Calculated properties

Q: What does r2SCAN+rVV10 give for CsBiGeTe₃ in #11?
A: The nearest-neighbour Ge–Te distance is 2.68 angstrom, the nearest-neighbour Bi–Te distance is 3.06 angstrom and the nearest-neighbour Cs–Te distance is 3.83 angstrom.

Task: estimate the r²SCAN result for Zr₃O in #182.
Answer: nearest-neighbour Zr–O distance 2.27 angstrom

Q: What does r²SCAN give for Ba9Al4 in I4/m?
A: The nearest-neighbour Ba–Al distance is 3.51 angstrom.

Q: What does r2SCAN+rVV10 give for Cs4V2Se7 in C2/m?
A: The nearest-neighbour V–Se distance is 2.23 angstrom and the nearest-neighbour Cs–Se distance is 3.44 angstrom.

Task: estimate the r²SCAN result for CaEuAuN in #63.
Answer: nearest-neighbour Ca–N distance 2.44 angstrom, nearest-neighbour Eu–N distance 2.45 angstrom and minimum Au–Au interatomic distance 2.96 angstrom

Q: What does r2SCAN+rVV10 give for RaPb₃Cl₈ in #221?
A: The nearest-neighbour Pb–Cl distance is 3.04 angstrom and the nearest-neighbour Ra–Cl distance is 3.17 angstrom.

Q: What does r²SCAN give for SrRh₂H₈ in #65?
A: The nearest-neighbour Rh–H distance is 1.72 angstrom, the minimum H–H interatomic distance is 1.91 angstrom and the nearest-neighbour Sr–H distance is 2.52 angstrom.

Task: estimate the r²SCAN result for La₂ScPd₃Ge₄ in #115.
Answer: nearest-neighbour Pd–Ge distance 2.53 angstrom, nearest-neighbour Sc–Ge distance 2.72 angstrom and nearest-neighbour La–Ge distance 3.30 angstrom

Task: estimate the r²SCAN result for NbNi₅Pt₆ in #65.
Answer: nearest-neighbour Ni–Pt distance 2.60 angstrom and nearest-neighbour Nb–Pt distance 2.67 angstrom

Q: What does r²SCAN give for ZrCu₇In₅ in #44?
A: The minimum Cu–Cu interatomic distance is 2.52 angstrom, the nearest-neighbour Cu–In distance is 2.59 angstrom and the nearest-neighbour Zr–In distance is 2.96 angstrom.

Q: What does r²SCAN give for Y2Rh4Zn2B in I4/mmm?
A: The nearest-neighbour Rh–B distance is 2.09 angstrom, the nearest-neighbour Zn–B distance is 2.30 angstrom and the nearest-neighbour Y–Rh distance is 2.87 angstrom.

Q: What does r2SCAN+rVV10 give for Pd₅Te₈Se₂ in #8?
A: The nearest-neighbour Pd–Se distance is 2.57 angstrom and the nearest-neighbour Pd–Te distance is 2.66 angstrom.